- Cu2HgSiS2Se2 [Fmm2], (110) facet, t_film = 11.1 Å: r²SCAN+SOC (remark: doubtful: it includes the strain energy of another functional's geometry) surface energy per unit area 0.55 J m-2
- Pt5AgZn6 [Cmmm], (010) surface, 18.0 Å film: PET-OMAD-S (machine-learned potential) surface energy per unit area 1.59 J m-2
- TiIrO4 [I4_1md], (110) facet, t_film = 9.3 Å: SevenNet-0 (machine-learned potential) surface energy per unit area 0.85 J m-2
- BaZn2Sb2 [P4/nmm], (100) facet, t_film = 10.1 Å: DFT (PBEsol) surface energy per unit area 0.47 J m-2
- Zn2WMoN4 [P-6m2], (11-20) facet, t_film = 7.2 Å: TM (remark: doubtful: it includes the strain energy of another functional's geometry) surface energy per unit area 3.04 J m-2
- MgLaRu [P-62m], (10-10) facet, t_film = 18.8 Å: MACE-MPA-0 (machine-learned potential) surface energy per unit area 0.90 J m-2
- MgCd4Se2Te3 [Cm], (010) facet, t_film = 4.5 Å: hybrid DFT (HSE06) surface energy per unit area 0.22 J m-2
- B2 ScAg [Pm-3m], (110) facet, t_film = 7.2 Å: DFT (r2SCAN) surface energy per unit area 1.26 J m-2
- Nb2NiGe2 [C2/m], (100) surface, 17.1 Å film: DFT (r2SCAN) surface energy per unit area 1.88 J m-2
- Cd2Hg2ZnTe5 [I-4m2], (100) surface, 6.8 Å film: SevenNet-l3i5 (machine-learned potential) surface energy per unit area 0.16 J m-2
- Mg2PdAl [P6_3/mmc], (0001) facet, t_film = 8.6 Å: DFT (r2SCAN) surface energy per unit area 0.85 J m-2
- Ta4AuC2As [P-6m2], (11-20) surface, 6.5 Å film: hybrid DFT (HSE06) (remark: doubtful: it includes the strain energy of another functional's geometry) surface energy per unit area 2.61 J m-2
- Pt2AgCu4 [R3m], (11-20) facet, t_film = 6.7 Å: PET-MAD-S 1.6 (machine-learned potential) surface energy per unit area 1.76 J m-2
- Co2ZnSi [Fm-3m], (110) facet, t_film = 3.9 Å: DFT (PBEsol) surface energy per unit area 2.00 J m-2
- Hf2WTiO8 [Imm2], (100) facet, t_film = 10.0 Å: DFT (LDA) (remark: doubtful: it includes the strain energy of another functional's geometry) surface energy per unit area 1.50 J m-2
- LaIrAl [P-62m], (10-10) surface, 18.3 Å film: PET-OMat-S (machine-learned potential) surface energy per unit area 0.99 J m-2
- TaNb2W2Si10 [Fmmm], (010) facet, t_film = 8.0 Å: DFT (PBEsol) surface energy per unit area 2.35 J m-2
- SrNiCu2 [R3m], (11-20) facet, t_film = 6.2 Å: DFT (r2SCAN) surface energy per unit area 1.20 J m-2
- ordered Mg0.8Zn0.2Ag [P4/mmm], (110) facet, t_film = 6.9 Å: vdW-DF-cx (remark: doubtful: it includes the strain energy of another functional's geometry) surface energy per unit area 1.20 J m-2
- Y3Se2S2 [C2/m], (001) facet, t_film = 20.4 Å: MACE-MPA-0 (machine-learned potential) surface energy per unit area 0.48 J m-2
- Au6CuAl2 [Fmmm], (010) surface, 11.2 Å film: WC (remark: doubtful: it includes the strain energy of another functional's geometry) surface energy per unit area 0.86 J m-2
- BaSc4Al5 [P4/mmm], (110) facet, t_film = 9.8 Å: hybrid DFT (HSE06) (remark: doubtful: it includes the strain energy of another functional's geometry) surface energy per unit area 0.98 J m-2
- In2AlAs3 [Imm2], (010) facet, t_film = 18.9 Å: DFT (LDA) (remark: doubtful: it includes the strain energy of another functional's geometry) surface energy per unit area 0.66 J m-2
- ordered ScTe0.5S0.5 [P6_3/mmc], (11-20) facet, t_film = 9.5 Å: r²SCAN+SOC (remark: doubtful: it includes the strain energy of another functional's geometry) surface energy per unit area 0.95 J m-2
- HfGe2BiO8 [I-4m2], (100) facet, t_film = 6.8 Å: SevenNet-0 (machine-learned potential) surface energy per unit area 0.53 J m-2
- Pt4NiCu4 [I4/mmm], (001) surface, 7.3 Å film: DFT (PBEsol) surface energy per unit area 2.12 J m-2
- Au4Ag5 [I4/mmm], (110) surface, 6.1 Å film: EAM (force field) surface energy per unit area 1.21 J m-2
- InAl3P2Sb2 [P3m1], (11-20) facet, t_film = 10.4 Å: SevenNet-l3i5 (machine-learned potential) surface energy per unit area 0.49 J m-2
- Ca3InN3 [Cmcm], (001) surface, 10.0 Å film: vdW-DF-C09 (remark: doubtful: it includes the strain energy of another functional's geometry) surface energy per unit area 0.89 J m-2
- PdCo2Ge2 [P4/mbm], (100) facet, t_film = 13.6 Å: DFT (LDA) (remark: doubtful: it includes the strain energy of another functional's geometry) surface energy per unit area 2.45 J m-2
- HfTiNiSi2 [I-4m2], (100) facet, t_film = 9.5 Å: DFT (PBEsol) surface energy per unit area 1.83 J m-2
- NbW [Cmmm], (010) facet, t_film = 6.8 Å: SevenNet-0 (machine-learned potential) surface energy per unit area 3.12 J m-2